First-principles data

Task: estimate the AM05 result for niobium substituting for tantalum (Nb_Ta) in TiTa₂B₄ in Immm (substitution level 1/10) (remark: doubtful: it includes the strain energy of another functional's geometry).
Answer: substitution energy 0.07 eV

Q: What does PBEsol+D3(BJ) give for NaBeP in P4/nmm?
A: The lowest optical phonon at the zone centre (negative if imaginary) is 161.6 cm⁻¹.

Q: What does r2SCAN+D3(BJ) give for Zn substituting for In in InGa7Se6S2 in P3m1 (1 in 4) (remark: doubtful: the moment doesn't fit the electron count, so bands are partly filled on this k-mesh)?
A: The computed widest gap near the Fermi level is 1.048 eV and the computed gap between filled and empty levels is 0.000 eV.

Task: estimate the HISS result for a nanosheet of YSiTe₃ in P3̄1m (3-layer slab).
Answer: computed smallest direct gap 1.998 eV

Task: estimate the r2SCAN+SOC result for the (100) surface of Pd6Cu2Ge in C2/m (8.0 Å film).
Answer: computed band gap 0.00 eV

Task: estimate the HSE06 result for HfZrGe₂O₈ in Imm2.
Answer: lattice constant a 6.559 Å, lattice constant b 6.535 Å, lattice constant c 6.143 Å, density 6.848 g/cm³, mean distance to the nearest neighbour 1.904 Å and mean distance from Zr to its 6 nearest neighbours 2.076 Å

Task: estimate the r2SCAN result for Sr3MnN3 in P63/m.
Answer: density of states within about 0.4 eV of the Fermi level 0.353 states/eV per atom, spin polarisation near the Fermi level 77.86 % and largest spin moment on one atom 1.382 μB

Q: What does HSE06 give for the (0 0 1) facet of Ni₄CuSe₈ in F4̄3m (thickness t = 9.9 Å)?
A: The density of states within about 0.2 eV of the Fermi level is 0.333 states/eV per atom.

Q: What does HSE06 give for the (11-20) surface of LaPdGaAl in R3m (6.4 Å film) (remark: doubtful: it includes the strain energy of another functional's geometry)?
A: The surface energy is 1.27 J/m².

Q: What does r2SCAN+SOC give for a neutral vacancy on the ruthenium sublattice (V_Ru) (next to 4 Pt and 8 Ru) in Ru₅Pt₃ in Cmm2 (ruthenium-rich, 32 atoms/cell) (remark: doubtful: it includes the strain energy of another functional's geometry)?
A: The defect formation energy is 1.44 eV.

Q: What does PBEsol+D3(BJ) give for antimony substituting for tellurium (Sb_Te) (site 4 of 4) in Hg₃Zn₅S₄Te₄ in Pm (substitution level 1/8) (remark: doubtful: it includes the strain energy of another functional's geometry)?
A: The substitution energy is 1.24 eV.

Task: estimate the optB88-vdW result for tin substituting for aluminum (Sn_Al) in ZrCu₄Al in F4̄3m (substitution level 1/4).
Answer: density of states within about 0.4 eV of the Fermi level 0.628 states/eV per atom

Q: What does PET-MAD-S 1.6 (machine-learned potential) give for Li₂RaGeTe₄ in I4̄2m?
A: The shear modulus (Hill average) is 10.68 GPa, the Young's modulus (Hill average) is 28.03 GPa, the elastic constant C11 is 44.50 GPa, the elastic constant C12 is 21.65 GPa, the elastic constant C13 is 18.07 GPa and the elastic constant C33 is 27.76 GPa.

Q: What does WC give for the (112̄0) facet of SrPdF₆ in R3̄m (thickness t = 14.5 Å)?
A: The computed band gap is 1.82 eV.

Task: estimate the MS-PBEl result for titanium substituting for scandium (Ti_Sc) (12-fold site) in Sc₆RhAs₂ in P31m (substitution level 1/18).
Answer: density of states within about 0.4 eV of the Fermi level 1.032 states/eV per atom

Task: estimate the OFR2 result for tellurium substituting for gallium (Te_Ga) in α-AgGaO₂ (substitution level 1/13) (remark: doubtful: it includes the strain energy of another functional's geometry).
Answer: substitution energy 4.89 eV

Q: What does PBEsol give for Rb₂AgAuH₆ in I4/mmm?
A: The computed widest gap near the Fermi level is 1.572 eV and the computed gap between filled and empty levels is 1.572 eV.

Q: What does r2SCAN-L give for a neutral interstitial oxygen atom (Oᵢ) in KCrS₂ in R3m (supercell size: 28 atoms)?
A: The computed widest gap near the Fermi level is 1.626 eV and the computed gap between filled and empty levels is 1.626 eV.

Q: What does optPBE-vdW give for Au₃Zn₅Cu₃ in Cm?
A: The density of states within about 0.4 eV of the Fermi level is 0.261 states/eV per atom.

Q: What does AM05 give for the (10-10) surface of La3Pt2In3 in P-62m (13.5 Å film)?
A: The computed band gap is 0.00 eV.

Task: estimate the r2SCAN result for the (10-11) surface of V4C3 in R-3m (7.5 Å film).
Answer: work function 4.78 eV

Q: What does LDA give for neutral interstitial phosphorus (Pᵢ) in CaMgCu₂P₂ in P3̄m1 (24-atom supercell, elemental reference states) (remark: doubtful: it includes the strain energy of another functional's geometry)?
A: The defect formation energy is 1.65 eV.

Q: What does PBEsol give for the (112̄0) facet of InSn in P6̄m2 (thickness t = 4.9 Å) (remark: doubtful)?
A: The density of states within about 0.2 eV of the Fermi level is 0.640 states/eV per atom.

Q: What does r2SCAN give for the (1 0 0) facet of La₂ScTe₂S₂ in I4/mmm (thickness t = 4.8 Å)?
A: The surface energy is 0.45 J/m².

Q: What does PET-OMAD-S (machine-learned potential) give for the (0001) facet of V₄Mo₃ in R3̄m (thickness t = 6.2 Å)?
A: The surface energy is 3.12 J/m².

Q: What does PBEsol give for Y₆As₃TeS₂ in C2/m (remark: doubtful: it relaxed to a cell whose proportions differ from the given one's by over 8%)?
A: The density of states within about 0.4 eV of the Fermi level is 0.327 states/eV per atom.

Q: What does MS2 give for AgGaSeSO₈ in Cm (remark: doubtful)?
A: The hole mass (harmonic mean over directions) is 4.006 m_e.

Task: estimate the LDA result for the (1 0 0) facet of Ca₂MoO₅ in C2 (thickness t = 8.6 Å).
Answer: ionization potential 5.54 eV

Q: What does TM give for neutral interstitial silver (Agᵢ) in Ca₂AgZn₅ in P2₁/m (supercell size: 32 atoms)?
A: The density of states within about 0.4 eV of the Fermi level is 0.464 states/eV per atom.

Task: estimate the mBEEF result for Te substituting for Sb in Cs2TlSb in Imm2 (1 in 9) (remark: doubtful: it includes the strain energy of another functional's geometry).
Answer: substitution energy -0.97 eV

Task: estimate the MACE-MPA-0 (machine-learned potential) result for Ti₂Co₃Si in P6₃/mmc.
Answer: energy of formation -0.61 eV per atom

Task: estimate the r2SCAN result for germanium substituting for aluminum (Ge_Al) (4-fold site) in CaAgAl₆ in P4/mmm (substitution level 1/24).
Answer: density of states within about 0.4 eV of the Fermi level 0.238 states/eV per atom